Computed values

Compound & Symmetry & Case & Method & Remark & Result \\
\hline
monoclinic Ca3PdCu & P21/m, monoclinic & (010) face, 4.2 Å film & r2SCAN & - & surface energy 0.6 J/m2 \\
monoclinic Bi2Se3 & P21/m, monoclinic & (100) face, 14.4 Å film & optB86b-vdW & doubtful: it includes the strain energy of another functional's geometry & surface energy 0.2 J/m2 \\
CsMgInAs2 & C2/m & (010) surface, 4.4 Å film & HSE06 & - & electron affinity 2.5 eV \\
hexagonal Fr2RbSb & P63/mmc, hexagonal & - & r2SCAN+D3(BJ) & - & formation energy -0.5 eV/atom \\
Hf3NbAl2C2 & P3m1 & neutral C interstitial, 32-atom cell, from the pure elements & rMS-RPBEl & doubtful: it includes the strain energy of another functional's geometry & formation energy 1.2 eV \\
rhombohedral LiSnS2 & R-3m, rhombohedral & (10-10) face, 6.5 Å film & PBEsol & - & calculated band gap 0.0 eV \\
rhombohedral InGaZnO4 & R3m, rhombohedral & tantalum at the zinc position, 1 in 4 & PET-MAD-S 1.6 (machine-learned potential) & - & substitution energy 1.3 eV \\
RuCu3Zn4 & P4/mmm & neutral Cu-on-Ru antisite, 32-atom cell, from the pure elements & r2SCAN & - & formation energy 0.1 eV \\